{"compound": "CH3O/Co(0001)", "method": "rev-vdW-DF2", "shortest interfacial O–Co bond, adsorbate O to surface Co [Å]": 1.98, "d(C–H) in the adsorbate [Å]": 1.10, "d(C–O) in the adsorbate [Å]": 1.44}